Computed values

baddeleyite (ZrO2), Ti substitutional on Zr next to a Hf substitutional on Zr (TiZr–HfZr), charge -1, spin 1/2, about C1 symmetry, nucleus: Zr with 7 O at 2.06 to 2.29 Å, 3.43 Å from the atom with the most spin
functional: HSE
remark: hardly checked against measurements for such a metal; the isotropic part is numerically unsure by about 3 MHz; the isotropic part lacks core polarization
⁹¹Zr principal hyperfine coupling constant of smallest magnitude: -3.70 MHz
intermediate-magnitude principal value of the ⁹¹Zr hyperfine tensor: -4.18 MHz
⁹¹Zr principal hyperfine coupling constant of largest magnitude: -4.79 MHz

ordered Hf0.5Zr0.5O2 (Pc, monoclinic), interstitial H atom next to an Y substitutional on Zr (H_{i}–Y_{Zr}), polar orthorhombic phase, Hf and Zr in alternate (001) planes, charge -1, spin 1/2, about C1 symmetry, nucleus: Zr with 7 O at 2.04 to 2.31 Å, 3.55 Å from the atom with the most spin
functional: HSE
remark: hardly checked against measurements for such a metal; this charge is never the stable one; much of the isotropic part may be the PAW potential's error; the isotropic part is numerically unsure by about 3 MHz; the orbital term is left out, and may be large; the isotropic part lacks core polarization
⁹¹Zr principal hyperfine coupling constant of smallest magnitude: -9.20 MHz
intermediate-magnitude principal value of the ⁹¹Zr hyperfine tensor: -10.3 MHz
⁹¹Zr principal hyperfine coupling constant of largest magnitude: -11.9 MHz